Calculated properties

Formula	Symmetry	System	Method	Remark	Result
TiN	Fm-3m	Sb migration by the vacancy mechanism, on Ti's site, paired with a vacancy of Ti	DFT (r2SCAN)	this method missed its lab check	activation energy of diffusion at a fixed vacancy concentration 3.39 eV
Σ9(221)[11̄0] STGB in CsCl-type NiAl with Mo substituted for Al	-	1.35 solutes per nm² of boundary	r2SCAN + Landauer transport	this method missed its lab check on pure metals' clean boundaries; a lower structure may exist; may not be converged	specific resistance added to the clean boundary's 0.11 fΩ m²; specific resistance 1.23 fΩ m²; mean electron reflection probability 56.6 %; Landauer conductance per area 0.4604 ×10¹⁵ S/m²
gaseous ScCl3(NMe3)⁻	-	doublet, anion of: trichloro(trimethylamine)scandium	ωB97X-D3(BJ)	-	highest Hirshfeld spin population on one Cl atom 0.03; Hirshfeld spin population on the trimethylamine ligand 0.07
(110) face of In₀.₅Ga₀.₅As with no preadsorbed species	-	etch step *Ga + *AsH2 + HF(g) → *Ga-F + AsH3(g) (HF turning AsH2 into AsH3, with its F going to Ga; once the site has reacted with 2 HF), 1.46 nm² slab model	r2SCAN+rVV10	not checked against measurements; a higher saddle may lie on the way; the alloy is an ordered stand-in; the saddle covers only a later part of the step	activation barrier (from the adsorbed state) 0.42 eV; transition-state energy (relative to the separated reactants) -0.13 eV
B1 MgO with 8 substitutional Be on the Mg sublattice per 16-formula-unit supercell	-	SG P1, 1 SQS cell, unstressed, pc axes a ≤ b ≤ c	DFT (LDA)	not checked against measurements; the rock-salt cell is probably only metastable; the rock-salt cell is far from its ideal form; includes local shifts around the defects	mean polar displacement of Mg along a 0.079 Å; mean polar displacement of Mg along b 0.080 Å; mean polar displacement of Mg along c 0.047 Å; ionic polarization from formal charges 41.1 μC/cm²
gallium zinc oxide (amorphous, 2 Ga per 1 Zn)	-	O atom (bonded to 2 Ga and 1 Zn; 3.65 Å from the defect) at an O vacancy holding one H (charge +1; as H on metal; the missing O was bonded to 2 Ga and 1 Zn; nearest metals Ga at 1.9 Å, Zn at 2.0 Å, Ga at 2.5 Å, Ga at 2.5 Å and Zn at 3.5 Å)	HSE06 on r2SCAN geometries	such values missed their lab check; a learned potential made the glass; includes a lasting rearrangement of the glass	quadrupole coupling C_Q of ¹⁷O 5.57 MHz
indium zinc oxide (amorphous, 1 In per 5 Zn)	-	Zn atom (bonded to 4 O; 3.64 Å from the defect) at an O vacancy (charge 0; the missing O was bonded to 1 In and 3 Zn; nearest metals Zn at 1.5 Å, Zn at 2.0 Å, Zn at 2.4 Å, In at 2.5 Å and Zn at 3.1 Å)	DFT (r2SCAN)	such values missed their lab check; a learned potential made the glass	quadrupole coupling C_Q of ⁶⁷Zn 19.8 MHz; field-gradient asymmetry η 0.58
monoclinic HfO2	P21/c	F on O's site next to S on O's site, charge 0, spin 1/2, on the O site with 3 Hf at a mean 2.08 Å and the O site with 3 Hf at a mean 2.08 Å, about C1 symmetry, nucleus: Hf with 7 O at 2.05 to 2.27 Å, 3.49 Å from the atom with the most spin	DD-PBE0 on HSE06 geometries	hardly checked against measurements for such a metal; this charge is never the stable one; the orbital term is left out, and may be large; the isotropic part lacks core polarization	isotropic ¹⁷⁷Hf hyperfine coupling a 9.94 MHz; axial ¹⁷⁷Hf hyperfine coupling b (A∥ = a + 2b) -0.38 MHz
In-Ga-Zn oxide (amorphous, 3:2:1 metal atomic ratio)	-	O atom (bonded to 1 Ga and 2 Zn; 1.98 Å from the defect) at interstitial H (charge +1; as a hydroxyl; nearest metals In at 2.6 Å, In at 2.7 Å, In at 2.7 Å, Ga at 2.8 Å and In at 3.0 Å)	DFT (r2SCAN)	such values missed their lab check; a learned potential made the glass	quadrupole coupling C_Q of ¹⁷O -4.13 MHz; field-gradient asymmetry η 0.48
Ta₄N₃	No. 139	interstitial Cu diffusion, vacancy-ordered rock-salt structure	DFT (r2SCAN)	not checked against measurements; the ideal crystal is unstable in this method; a lower path may be missing	migration barrier (within the (001) plane) 4.10 eV; upper bound on the migration barrier (in all three dimensions) 4.51 eV; solution energy at the highest saddle (against bulk Cu) 7.55 eV
SiHCl₃(ads) → SiHCl₂(ads) + Cl(ads) on MoSi₂(112) (tetragonal, Si termination, F precoverage 14.5 nm⁻²)	-	lateral cell area: 1.24 nm²	harmonic transition-state theory on r2SCAN+rVV10//rev-vdW-DF2	the same calculation in rev-vdW-DF2 missed its lab check on clean surfaces' barriers; the layer has a lower arrangement that the search missed; the surface itself rearranges; the layer rearranges into a higher form than its reference, and a lower one may exist; may include a further rebuilding of the surface	log10 of the reaction probability per collision from the gas (300 °C, if the layer doesn't block it) -30.0
In-Ga-Zn oxide (amorphous, 2:3:1 metal atomic ratio)	-	O atom (neighbours Ga at 1.83 Å (which has 4 O), Zn at 1.96 Å (4 O), In at 2.13 Å (6 O); 2.18 Å from the defect) at an O vacancy holding one H (charge +1; as H on metal; the missing O was bonded to 1 In, 2 Ga and 1 Zn; nearest metals Ga at 2.0 Å, Zn at 2.1 Å, In at 2.3 Å, Ga at 2.4 Å and Ga at 3.4 Å)	HSE06 ΔSCF on r2SCAN geometries	not checked against measurements; a learned potential made the glass; includes a lasting rearrangement of the glass; without the cell's charged background, about 0.2 eV higher per unit of positive charge	core-level O 1s binding-energy shift (relative to its element's mean in the defect-free film) -0.31 eV
cubic indium(III) phosphide	No. 216	vacancy–O complex (VIn–OP), spin-1/2 center with charge -1, near-Cs symmetry	DD-PBE0 on HSE06 geometries	-	net spin on all the In atoms 0.05 electrons; net spin on all the O atoms 0.00 electrons; net spin on all the P atoms 0.95 electrons
gaseous BMe2(CH2Ph)	-	name: (benzyl)dimethylborane	binary-encounter-Bethe (BEB) theory on G0W0 levels//ωB97X-D3(BJ)	not checked against measurements	electron energy at the peak of the ionization cross section 70 eV
one hafnium atom on an unsupported 1T-TiS₂ monolayer with two sulfur vacancies, one on each side, at the closest possible distance	-	-	HSE06+rVV10 on r2SCAN+rVV10 geometries	the same calculation in r2SCAN+rVV10 missed its lab check; the empty opening is metastable	energy relative to the free atom (at the transition state for passing through) -5.92 eV; energy relative to an adatom on the pristine sheet (at the transition state for passing through) 0.25 eV
wurtzite aluminum nitride	-	Zn–Mg complex (ZnAl–MgAl), charge -1, spin 1/2, about Cs symmetry, nucleus: N with 3 Al at 1.85 to 1.88 Å and 1 Zn at 1.99 Å, 3.2 Å from the atom with the most spin, mean of 2 alike	hybrid DFT (HSE06)	-	principal ¹⁴N hyperfine value (smallest in size) 0.41 MHz; principal ¹⁴N hyperfine value (middle in size) 0.47 MHz; principal ¹⁴N hyperfine value (largest in size) 11.2 MHz; core-polarization part of the isotropic ¹⁴N hyperfine coupling -3.46 MHz
hydroxylated monoclinic ZrO2(-111), with 4.5 bridging OH per nm²	-	Cl atom (bonded to Zr of the surface; accepting 2 H bonds from O) of reacted SOCl2 (split into OS (on O and Zr), HCl (with H from the slab, on Zr) and Cl (on Zr)), coverage 0.75 per nm²	HSE06 ΔSCF on r2SCAN+rVV10 geometries	not checked against measurements; other products may be lower	core-level Cl 2p3/2 binding-energy shift (relative to Cl bonded to S in gaseous SOCl2) -4.28 eV
2H-stacked MoS₂ (P63/mmc) in which phosphorus substitutes for 1.56% of the sulfur atoms (impurity density 5.8×10²⁰ cm⁻³)	-	bulk layered structure, periodically repeated neutral impurities, r2SCAN+rVV10 lattice of the pure host, spin-orbit coupling not included	TASK on r2SCAN+rVV10 geometries	not checked against measurements	Fermi level below the valence band edge 0.296 eV; Fermi level below the conduction band edge 1.460 eV
gas-phase ligand exchange between ReCl₅ and SiH(CH₃)₃ to form ReHCl₄ and SiCl(CH₃)₃	-	-	CCSD(T)//ωB97X-D3(BJ)	not checked against measurements; strong spin-orbit coupling is left out	reaction enthalpy at 298 K -52.5 kJ/mol
surface-fluorinated rutile-type SnO₂(110) with an areal F density of 9.3 nm⁻²	-	reaction Sn(HCOO)2* + F* + HCOOH(g) → Sn(HCOO)3* + HF(g) at a top Sn atom (originally bonded to 5 O and 1 F), A = 1.29 nm² per surface cell	RPBE//r2SCAN+rVV10	not checked against measurements; a state may be metastable; sensitive to the slab's thickness	reaction energy of the ligand's uptake 0.20 eV
aqueous Ti-O scission with F⁻ as the etching species (Ti(OH)₃-OTi(OH)₃ cluster for TiO₂)	-	pathway with the entering group first bound to the metal, at 1 M etchant with 6 more explicit waters	PBE0-D3(BJ)/SMD//B3LYP-D4	this method missed its lab check; the metal has fewer neighbors than in many solids, so may react far more easily than its film; the metal may hold too few waters; ωB97M-V's barriers on metals are below measured ones; forms with a further bridge, which can be much lower, were left out	Gibbs energy barrier at 25 °C (largest rise from the reactants or any minimum reached first) 51.7 kJ/mol; log10 of the Eyring rate per bond in s⁻¹ (25 °C, 1 mol/L of etchant) 3.7
In-Ga-Zn oxide (amorphous, 2:1:2 metal atomic ratio)	-	O atom (bonded to 1 In, 2 Ga and 1 Zn; 2.95 Å from the defect) at an O vacancy with one H 2.3 Å away (charge -1; as H on metal; the missing O was bonded to 2 In and 1 Zn; the metals nearest to the vacant site are In at 1.6 Å, In at 1.8 Å, Zn at 2.3 Å, Zn at 2.8 Å and Zn at 3.3 Å)	DFT (r2SCAN)	such values missed their lab check; a learned potential made the glass; metals trap two of the electrons, and in HSE06 such forms are almost never as stable as charge +1	quadrupole coupling C_Q of ¹⁷O -2.14 MHz; field-gradient asymmetry η 0.75
amorphous Ga-Zn oxide (Ga:Zn = 1:2)	-	Zn atom (with a share of the trapped electrons; neighbours O at 1.97, 2.05 and 2.22 Å; nearest metal Zn at 2.34 Å; 2.39 Å from the defect) at interstitial H (charge -1; as a hydroxyl; nearest metals Zn at 2.2 Å, Zn at 2.4 Å, Zn at 2.4 Å, Zn at 2.4 Å and Zn at 2.7 Å)	LAK ΔSCF on r2SCAN geometries	not checked against measurements; a learned potential made the glass; metals trap two of the electrons, and in HSE06 such forms are almost never as stable as charge +1; includes a lasting rearrangement of the glass; without the cell's charged background, about 0.2 eV higher per unit of positive charge	core-level Zn 2p binding-energy shift (relative to its element's mean in the defect-free film) -0.42 eV
a single Mn adatom on Cu(100) under 3% of biaxial compression	-	-	transition-state theory on RPBE with r2SCAN+rVV10's prefactor	not checked against measurements	rate per path of hopping in the easiest direction (25 °C) 1.4e+06 s⁻¹; rate per path of hopping in the easiest direction (100 °C) 2.6e+07 s⁻¹; rate per path of hopping in the easiest direction (250 °C) 7.5e+08 s⁻¹; rate per path of hopping in the easiest direction (400 °C) 4.8e+09 s⁻¹